First-principles data

compound  space group  case  functional  volume [Å3/atom]
MnPdCoCu5  Pmm2  -  PW91  12.5
Ti2NbN3  Immm  -  r²SCAN  9.9
tellurium(II) chloride  P42/mnm  -  r2SCAN+D4  39.5
BaSr3Pb4  Cm  +1% biaxial strain in the (001) plane  GGA-PBE  39.3